First-principles data

Q: What does r2SCAN give for the (11-20) surface of Nb2BAs (P63/mmc) (6.7 Å film)?
A: The work function is 4.2 eV.

Q: What does HSE06 give for orthorhombic Sc2Pd2Ga (100) (Immm) (8.5 Å thick film) (remark: doubtful: it includes the strain energy of another functional's geometry)?
A: The surface energy is 1.6 J/m2.

Q: What does PBEsol give for monoclinic HfZrTiPd2Ni2As4 (Pm)?
A: The formation energy is -0.8 eV/atom.

Task: estimate the r2SCAN result for trigonal In2Al2NP3 (P3m1).
Answer: volume 20 Å³/atom